DFT results

## rhombohedral intermetallic NbNi [R-3m, rhombohedral], (10-14) face
r²SCAN results
E_vac − EF: 4.29 eV

## tetragonal Ir3Ge (iridium germanide) [I4/mcm, tetragonal], (112) face
r²SCAN results
E_vac − EF: 5.04 eV

## tetragonal intermetallic Pd4Au4Cd [I4/mmm, tetragonal], (301) face
r²SCAN results
E_vac − EF: 5.04 eV

## tetragonal intermetallic NdPt2In7 [I4/mmm, tetragonal], (116) face
r2SCAN+rVV10 results
E_vac − EF: 4.20 eV

## trigonal CeAlSi2 (cerium aluminum silicide) [P-3m1, trigonal], (0001) face
r²SCAN results
E_vac − EF: 4.34 eV

## trigonal MoNiP8 (molybdenum nickel phosphide) [P-31c, trigonal], (0001) face, non-spin-polarized
r²SCAN results
E_vac − EF: 4.70 eV

## hexagonal Zr2Fe3Si (zirconium iron silicide) [P63/mmc, hexagonal], (21-30) face
r²SCAN results
E_vac − EF: 3.86 eV

## tetragonal intermetallic Sc4FeAl3 [P4/mmm, tetragonal], (110) face
r²SCAN results
E_vac − EF: 3.81 eV

## ErCoB [Pnma], (001) surface, no spin
r²SCAN results
E_vac − EF: 2.56 eV

## cubic NbRhSb (niobium rhodium antimonide) [F-43m, cubic], (110) face
r²SCAN results
E_vac − EF: 4.57 eV

## orthorhombic intermetallic Sc6MgNi2 [Immm, orthorhombic], (101) face, non-spin-polarized
r²SCAN results
E_vac − EF: 3.57 eV

## cubic tantalum [Im-3m, cubic], (110) face
r²SCAN results
E_vac − EF: 4.84 eV
experiment: work function = 4.73 eV (bcc, single crystal, (110) face)

## cubic WTc2Si (tungsten technetium silicide) [Fm-3m, cubic], (331) face
r²SCAN results
E_vac − EF: 4.52 eV

## FeCo8 [I4/mmm], (211) surface
r²SCAN results
E_vac − EF: 4.55 eV

## hexagonal intermetallic WFe2 [P63/mmc, hexagonal], (11-22) face
r²SCAN results
E_vac − EF: 4.42 eV

## orthorhombic YSc2O4 (yttrium scandium oxide) [Cmcm, orthorhombic], (001) face
r²SCAN results
E_vac − EF: 3.64 eV

## orthorhombic intermetallic Au2ZrAl [Pmmn, orthorhombic], (121) face
r²SCAN results
E_vac − EF: 4.43 eV

## Sr2Al3Si [Pmm2], (010) surface
r²SCAN results
E_vac − EF: 2.94 eV

## beta-Ti3Au [Pm-3n], (310) surface
PBEsol results
E_vac − EF: 3.91 eV

## HfMnGe [Pnma], (210) surface
r²SCAN results
E_vac − EF: 4.38 eV

## rhombohedral intermetallic ThSc2 [R-3m, rhombohedral], (01-15) face
r²SCAN results
E_vac − EF: 3.43 eV

## Th3Si4 [Immm], (112) surface
r²SCAN results
E_vac − EF: 3.50 eV

## Ti2Ni3Zn [P-3m1], (10-14) surface, no spin
PBEsol results
E_vac − EF: 4.28 eV

## orthorhombic MnCoCuGe2 (manganese cobalt copper germanide) [Pmma, orthorhombic], (013) face
PBEsol results
E_vac − EF: 4.75 eV